Simulation summary

rhombohedral GaNi6Ca3B2 (R-3m) by r2SCAN => distance between the nearest nickel and boron atoms 1.99 angstrom, distance between the nearest nickel and gallium atoms 2.61 angstrom, distance between the nearest calcium and nickel atoms 2.93 angstrom, minimum Ca–Ca interatomic distance 3.01 angstrom
Er2Fe17C3 (R-3m) by r2SCAN => distance between the nearest iron and carbon atoms 1.88 angstrom, minimum Fe–Fe interatomic distance 2.42 angstrom, distance between the nearest erbium and carbon atoms 2.50 angstrom
NaTlRaO3 (C2/c) by r2SCAN => distance between the nearest thallium and oxygen atoms 2.16 angstrom, distance between the nearest sodium and oxygen atoms 2.32 angstrom, distance between the nearest radium and oxygen atoms 2.92 angstrom
monoclinic ScLiRbF5 (C2/c) by r2SCAN => distance between the nearest lithium and fluorine atoms 1.91 angstrom, distance between the nearest scandium and fluorine atoms 2.02 angstrom, distance between the nearest rubidium and fluorine atoms 2.72 angstrom
NiPuF6 (R-3) by r2SCAN+U => distance between the nearest nickel and fluorine atoms 2.00 angstrom, distance between the nearest plutonium and fluorine atoms 2.17 angstrom
monoclinic RuLa2BaO7 (P21/c) by r2SCAN => distance between the nearest ruthenium and oxygen atoms 1.87 angstrom, distance between the nearest lanthanum and oxygen atoms 2.36 angstrom, distance between the nearest barium and oxygen atoms 2.66 angstrom
monoclinic NaAs (P21/c) by r2SCAN => minimum As–As interatomic distance 2.45 angstrom, distance between the nearest sodium and arsenic atoms 3.00 angstrom
C13H13N3OS (P21) by r2SCAN+rVV10 => distance between the nearest carbon and sulfur atoms 1.69 angstrom
hexagonal Al6NiGe2 (P-62m) by r2SCAN => distance between the nearest nickel and aluminum atoms 2.46 angstrom, distance between the nearest aluminum and germanium atoms 2.56 angstrom
cubic Cr4MgS8 (F-43m) by r2SCAN => distance between the nearest chromium and sulfur atoms 2.36 angstrom, distance between the nearest magnesium and sulfur atoms 2.38 angstrom
orthorhombic NiMg3 (Pnma) by r2SCAN => distance between the nearest magnesium and nickel atoms 2.59 angstrom
orthorhombic Pd3Ca2As5 (Ibam) by r2SCAN => distance between the nearest palladium and arsenic atoms 2.48 angstrom, distance between the nearest calcium and arsenic atoms 2.99 angstrom
orthorhombic Al2VTi3 (Cmmm) by r2SCAN => distance between the nearest titanium and vanadium atoms 2.68 angstrom, distance between the nearest titanium and aluminum atoms 2.72 angstrom
tetragonal Ta5Sr2O9 (P4/mmm) by r2SCAN => distance between the nearest tantalum and oxygen atoms 1.94 angstrom, distance between the nearest strontium and oxygen atoms 2.74 angstrom
orthorhombic DyAsSe (Pnma) by r2SCAN => minimum As–As interatomic distance 2.56 angstrom, distance between the nearest dysprosium and selenium atoms 2.88 angstrom
tetragonal PaFe2LaO8 (I-4m2) by r2SCAN+U => distance between the nearest iron and oxygen atoms 1.70 angstrom, distance between the nearest protactinium and oxygen atoms 2.19 angstrom, distance between the nearest lanthanum and oxygen atoms 2.42 angstrom
rhombohedral InTbNa2Cl6 (R3) by r2SCAN+rVV10 => distance between the nearest terbium and chlorine atoms 2.65 angstrom, distance between the nearest sodium and chlorine atoms 2.72 angstrom, distance between the nearest indium and chlorine atoms 3.03 angstrom
tetragonal Au2ThSi2 (I4/mmm) by r2SCAN => minimum Si–Si interatomic distance 2.31 angstrom, distance between the nearest gold and silicon atoms 2.57 angstrom, distance between the nearest thorium and silicon atoms 3.29 angstrom
monoclinic Al2Au6Ge (C2/m) by r2SCAN => distance between the nearest gold and aluminum atoms 2.60 angstrom, distance between the nearest gold and germanium atoms 2.71 angstrom
Cs3K3Te4Se2 (P-62m) by r2SCAN+rVV10 => minimum Se–Se interatomic distance 2.39 angstrom, minimum Te–Te interatomic distance 2.83 angstrom, distance between the nearest potassium and selenium atoms 3.46 angstrom, distance between the nearest cesium and selenium atoms 3.56 angstrom
monoclinic C10H18N8S2 (C2/c) by r2SCAN+rVV10 => distance between the nearest carbon and hydrogen atoms 1.09 angstrom, minimum N–N interatomic distance 1.29 angstrom, distance between the nearest carbon and nitrogen atoms 1.33 angstrom, distance between the nearest carbon and sulfur atoms 1.72 angstrom
tetragonal Al2ScLa (P4/mmm) by r2SCAN => distance between the nearest scandium and aluminum atoms 2.94 angstrom, distance between the nearest lanthanum and aluminum atoms 3.32 angstrom
monoclinic MnLi2Cl5 (Cm) by r2SCAN+U => distance between the nearest manganese and chlorine atoms 2.28 angstrom, distance between the nearest lithium and chlorine atoms 2.42 angstrom
RbCuPdSe5 (P21/m) by r2SCAN => minimum Se–Se interatomic distance 2.35 angstrom, distance between the nearest copper and selenium atoms 2.36 angstrom, distance between the nearest palladium and selenium atoms 2.48 angstrom, distance between the nearest rubidium and selenium atoms 3.47 angstrom
monoclinic Mn3CuCl8 (C2/m) by r2SCAN+U+rVV10 => distance between the nearest copper and chlorine atoms 2.29 angstrom, distance between the nearest manganese and chlorine atoms 2.50 angstrom
cubic TmSb (Fm-3m) by r2SCAN+rVV10 => distance between the nearest thulium and antimony atoms 3.04 angstrom
monoclinic HgCuKBr4 (P21/m) by r2SCAN+rVV10 => distance between the nearest copper and bromine atoms 2.40 angstrom, distance between the nearest mercury and bromine atoms 2.55 angstrom, distance between the nearest potassium and bromine atoms 3.30 angstrom
La3YPt4 (P-1) by r2SCAN => minimum Pt–Pt interatomic distance 2.95 angstrom, distance between the nearest yttrium and platinum atoms 2.95 angstrom, distance between the nearest lanthanum and platinum atoms 3.00 angstrom
tetragonal InTiHf2 (P4/mmm) by r2SCAN => distance between the nearest hafnium and indium atoms 3.06 angstrom, distance between the nearest hafnium and titanium atoms 3.06 angstrom
tetragonal PuCs2O4 (I4/mmm) by r2SCAN+U => distance between the nearest plutonium and oxygen atoms 1.87 angstrom, distance between the nearest cesium and oxygen atoms 3.14 angstrom
Y2W2O9 (P-1) by r2SCAN => distance between the nearest tungsten and oxygen atoms 1.79 angstrom, distance between the nearest yttrium and oxygen atoms 2.30 angstrom
monoclinic Ru2La8C (C2/m) by r2SCAN => distance between the nearest lanthanum and carbon atoms 2.64 angstrom, distance between the nearest lanthanum and ruthenium atoms 2.70 angstrom